DFT results

H/Cu(110) with 8.4 H atoms nm⁻² adsorbed on the originally clean surface, reaction 1/2 H2(g) → H(surface), 0.72 nm² cell
functional: r2SCAN+rVV10
remark: this method missed its lab check
mean energy of reaction for building up this coverage from zero: -0.30 eV
avg. reaction energy, initial coverage 5.6 nm⁻², final coverage as stated: -0.29 eV

α-quartz SiO2(0001) with 9.7 nm⁻² geminal silanols, after F substitution of 3.5 nm⁻² OH, reaction OH(surface) + HF(g) → F(surface) + H2O(g), 1.44 nm² cell
functional: r2SCAN+rVV10
remark: not checked against measurements
mean energy of reaction for building up this coverage from zero: -0.19 eV
avg. reaction energy, initial coverage 0.7 nm⁻², final coverage as stated: -0.21 eV

rearranged configuration of clean monoclinic HfO2(001) after HBr adsorption at 0.9 molecules/nm², reaction HBr(g) → HBr(surface, split or whole), 1.05 nm² cell
functional: HSE06//r2SCAN+rVV10
remark: not checked against measurements
mean energy of reaction for building up this coverage from zero: -2.51 eV

initially bare Al(111), after adsorbing 4.8 F per nm², reaction 1/2 F2(g) → F(surface), 0.83 nm² cell
functional: RPBE//r2SCAN+rVV10
remark: r2SCAN+rVV10 missed its lab check; a rebuilt layer, which a real surface needn't reach
mean energy of reaction for building up this coverage from zero: -4.06 eV
avg. reaction energy, initial coverage 3.6 nm⁻², final coverage as stated: -4.49 eV

initially bare Si(100), with buckled dimers (p(2×2)), after adsorbing 3.4 Br per nm², reaction 1/2 Br2(g) → Br(surface), 1.18 nm² cell
functional: rev-vdW-DF2//r2SCAN+rVV10
remark: r2SCAN+rVV10 missed its lab check on metals
mean energy of reaction for building up this coverage from zero: -2.26 eV
avg. reaction energy, initial coverage 1.7 nm⁻², final coverage as stated: -2.27 eV

H/a-InGaZnO4 (5.2 atoms nm⁻² adsorbed on the clean surface), reaction 1/2 H2(g) → H(surface), 1.16 nm² cell
functional: r2SCAN+rVV10
remark: not checked against measurements; a rebuilt layer, which a real surface needn't reach; one patch of a glass that a learned potential made
mean energy of reaction for building up this coverage from zero: -0.62 eV
avg. reaction energy, initial coverage 3.4 nm⁻², final coverage as stated: -0.18 eV

NiAl(110) surface carrying 8.7 adsorbed nitrogen atoms per nm², with no adsorbates beforehand, reaction NH3(g) → N(surface) + 3/2 H2(g), 0.92 nm² cell
functional: r2SCAN+rVV10
remark: this method missed its lab check; a rebuilt layer, which a real surface needn't reach; r2SCAN+rVV10's magnetism here may be an artefact; this coverage is unstable against its neighbours, or a lower structure was missed
mean energy of reaction for building up this coverage from zero: 0.57 eV

rearranged NH2- and NH-terminated amorphous Si3N4 surface in which 0.9 NH2 groups per nm² have been replaced by chlorine, reaction NH2(surface) + HCl(g) → Cl(surface) + NH3(g), 1.16 nm² cell
functional: r2SCAN+rVV10
remark: not checked against measurements; its edge-sharing tetrahedra may be unusually reactive; one patch of a glass that a learned potential made
mean energy of reaction for building up this coverage from zero: -0.58 eV